Simulation summary

formula	symmetry	system	functional	remark	result
rhombohedral CdPbTe2	R3m	nanosheet, 1 ML	r2SCAN+D3(BJ)	doubtful	EA 4.37 eV
monoclinic Ni3Fe2	C2/m	(100) surface plane, t_film = 3.5 Å	DFT-LDA	-	mean NN distance 2.365 Å; height difference between the highest and lowest nuclei in the film 2.223 Å; shortest interatomic distance d_min 2.349 Å
monoclinic MoWTe4	Cm	-	MACE-MPA-0 (machine-learned potential)	doubtful: it includes the strain energy of another functional's geometry	formation energy from the elements -0.17 eV per atom
R8 Ge	-	substitutional Ga (site 1 of 2), 1 out of 32	optB86b-vdW	doubtful: it includes the strain energy of another functional's geometry	substitution energy 0.06 eV